{"compound": "TlSnVI6", "space_group": "P312, No. 149", "method": "r2SCAN+U+rVV10", "mean Bader basin volume (Tl) [Å³]": 32.8, "mean Bader basin volume (Sn) [Å³]": 21.8, "mean Bader basin volume (V) [Å³]": 13.0, "mean Bader basin volume (I) [Å³]": 48.2}
{"compound": "YNi2Ga3", "space_group": "P6/mmm, No. 191", "method": "DFT (r2SCAN)", "mean Bader basin volume (Y) [Å³]": 15.3, "mean Bader basin volume (Ni) [Å³]": 14.7, "mean Bader basin volume (Ga) [Å³]": 16.0}
{"compound": "YCoSiN", "space_group": "P4/nmm, No. 129", "method": "DFT (r2SCAN)", "mean Bader basin volume (Y) [Å³]": 13.6, "mean Bader basin volume (Co) [Å³]": 13.8, "mean Bader basin volume (Si) [Å³]": 10.4, "mean Bader basin volume (N) [Å³]": 16.1}
{"compound": "MgNi12Ga3", "space_group": "P4/mmm, No. 123", "method": "DFT (r2SCAN)", "mean Bader basin volume (Mg) [Å³]": 4.7, "mean Bader basin volume (Ni) [Å³]": 11.9, "mean Bader basin volume (Ga) [Å³]": 10.9}
{"compound": "HgAu2Se2", "space_group": "C2/m, No. 12", "method": "r2SCAN+rVV10", "mean Bader basin volume (Hg) [Å³]": 24.4, "mean Bader basin volume (Au) [Å³]": 27.6, "mean Bader basin volume (Se) [Å³]": 24.8}
{"compound": "TlMnNbTe3", "space_group": "P21/m, No. 11", "method": "r2SCAN+rVV10", "mean Bader basin volume (Tl) [Å³]": 30.8, "mean Bader basin volume (Mn) [Å³]": 14.5, "mean Bader basin volume (Nb) [Å³]": 16.5, "mean Bader basin volume (Te) [Å³]": 35.6}
{"compound": "Rb2Tl2PbBr6", "space_group": "C2/m", "method": "r2SCAN+rVV10", "mean Bader basin volume (Rb) [Å³]": 28.8, "mean Bader basin volume (Tl) [Å³]": 33.6, "mean Bader basin volume (Pb) [Å³]": 25.5, "mean Bader basin volume (Br) [Å³]": 42.2}
{"compound": "ScHf3Si4", "space_group": "Pm, No. 6", "method": "DFT (r2SCAN)", "mean Bader basin volume (Sc) [Å³]": 10.9, "mean Bader basin volume (Hf) [Å³]": 15.0, "mean Bader basin volume (Si) [Å³]": 20.3}
{"compound": "Ti2NbPd", "space_group": "P4/mmm, No. 123", "method": "DFT (r2SCAN)", "mean Bader basin volume (Ti) [Å³]": 11.5, "mean Bader basin volume (Nb) [Å³]": 20.8, "mean Bader basin volume (Pd) [Å³]": 21.9}
{"compound": "Sb5Se5S2", "space_group": "C2/m, No. 12", "method": "r2SCAN+rVV10", "mean Bader basin volume (Sb) [Å³]": 23.5, "mean Bader basin volume (Se) [Å³]": 30.4, "mean Bader basin volume (S) [Å³]": 27.5}
{"compound": "Fr5PaSe5", "space_group": "C2/m", "method": "r2SCAN+rVV10", "mean Bader basin volume (Fr) [Å³]": 43.3, "mean Bader basin volume (Pa) [Å³]": 21.2, "mean Bader basin volume (Se) [Å³]": 41.5}
{"compound": "Na2BO2(OH)", "space_group": "Pnma, No. 62", "method": "DFT (r2SCAN)", "mean Bader basin volume (Na) [Å³]": 8.5, "mean Bader basin volume (H) [Å³]": 1.3, "mean Bader basin volume (B) [Å³]": 1.7, "mean Bader basin volume (O) [Å³]": 17.7}